First-principles data

With r2SCAN ΔSCF on r2SCAN+rVV10 geometries, we obtain for a C atom (in a molecule with no bond to the surface; bonded to H, N and C; one of 2 alike) of intact adsorbed pyridine on α-cristobalite SiO2(101) with 2.4 OSiMe3 and 2.4 OH per nm² (coverage 0.61 per nm²) (remark: not checked against measurements; one of several forms of this termination) a core-level C 1s binding-energy shift (relative to C bonded to H, N and C in gaseous pyridine) of -0.42 eV, an initial-state part of the C 1s shift (relative to C bonded to H, N and C in gaseous pyridine) of 0.52 eV and a final-state (screening) part of the C 1s shift (relative to C bonded to H, N and C in gaseous pyridine) of -0.94 eV.
Calculations on a free-standing (201) slab of antipolar orthorhombic (Pbca) ZrO2 with 8 cation layers (orientation given for a 10.1 × 5.3 × 5.1 Å bulk cell, each surface carrying 3 adsorbed H2O per 75 Å²) with r2SCAN+rVV10 (remark: not checked against measurements; sensitive to the arrangement of H; the k-mesh can miss a band edge) yield an electron affinity E_vac − EC (bulk EC, avg. of both faces) of 2.44 eV.
With PBEsol, we obtain for Ni2Ta9S6 in P-62m (r²SCAN geometry) an areal ballistic conductance for transport normal to the (0001) plane of 0.246 ×10¹⁵ S/m², an areal ballistic conductance for transport normal to the (10-10) plane of 0.0683 ×10¹⁵ S/m², an areal ballistic conductance for transport normal to the (11-20) plane of 0.0687 ×10¹⁵ S/m² and an areal ballistic conductance for transport normal to the (10-11) plane of 0.233 ×10¹⁵ S/m².
With r2SCAN+rVV10, we obtain for the band of the symmetric C-H stretch of CH3 bonded to Si (3 modes per cell) at the reacting site after the step O-H* + SiMe3(NMe2) → O-SiMe3* + HNMe2 on hydroxylated (0001) surface of α-Al2O3 at a bridging OH coverage of 15.3 nm⁻² (1.4 nm² supercell) (remark: not checked against measurements; the product may have lower forms) an IR intensity per cell with the field normal to the surface of 11 km/mol.